Mn0.067Ga0.933Sb (space group F-43m), random-alloy phase by r²SCAN+rVV10 -> formation energy per atom -0.18 eV/atom
Bi3InO6 (space group R-3) by r²SCAN -> formation energy per atom -1.37 eV/atom
Zr5Si2Te (space group I4/mcm), (101)-oriented surface, Si-terminated, with Zr beneath and, on the other side, Zr-terminated, with Zr and Zr beneath by r²SCAN -> average surface energy 1.94 J m⁻², average tensile surface stress (τ_11 + τ_22)/2 1.5 N/m
Zn2Si2SbAs3 (space group C2), Li on the Zn site (Li_Zn), in the growth environment that most promotes this defect by r²SCAN with HSE06 band edges -> formation energy E_f of the defect with charge 0 for a Fermi level at the top of the valence band 1.21 eV, formation energy E_f of the defect with charge -1 for a Fermi level at the top of the valence band 1.24 eV